{"compound": "orthorhombic VWIrRh5", "space_group": "Amm2", "method": "HSE12s", "computed energy gap [eV]": 0.00}
{"compound": "tetragonal Mg5AgSn4", "space_group": "P4/mmm", "method": "HSE06", "electronic DOS in a window of about ±0.2 eV centered on the Fermi energy [states/eV per atom]": 0.346}
{"compound": "tetragonal Mg5Au4Ge", "space_group": "P4/mmm", "system": "(101) surface, 9.5 Å film", "method": "HSE06", "computed energy gap [eV]": 0.00}
{"compound": "trigonal Ca2H3Br", "space_group": "P-3m1", "system": "neutral Ca self-interstitial, 54-atom cell, from the pure elements", "method": "MACE-MPA-0 (machine-learned potential)", "formation enthalpy [eV]": 3.06}
{"compound": "Na2ZrTeO6", "space_group": "R-3", "method": "PBEsol", "hole effective mass m_h* harmonically averaged over directions [m0]": 2.813, "shear modulus (VRH average) [GPa]": 72.77, "isotropic Young's modulus in the Voigt–Reuss–Hill (VRH) scheme [GPa]": 185.9, "C11 [GPa]": 262.1, "C12 [GPa]": 77.17}
{"compound": "orthorhombic ordered CuIn0.5Al0.5O2", "space_group": "Pmma", "system": "substitutional Mg impurity at the Cu site (site 1 of 2), 1 in 8", "method": "mBEEF", "remark": "doubtful: it includes the strain energy of another functional's geometry", "substitutional energy [eV]": -0.98}
{"compound": "delafossite YCuO2", "space_group": "R-3m", "system": "substitutional Sb impurity at the Cu site, 1 in 7", "method": "PBEsol", "remark": "doubtful: the result may have an error that comes from the set-up or the analysis", "highest spin moment of any atom [Bohr magnetons]": 0.215}
{"compound": "tetragonal Co2CuAl3", "space_group": "P4/mmm", "system": "(101) surface, 5.4 Å film", "method": "HSE06", "remark": "doubtful: the cells may be in different spin or electronic states, so their differences needn't come from the stated change", "electronic DOS in a window of about ±0.2 eV centered on the Fermi energy [states/eV per atom]": 0.193}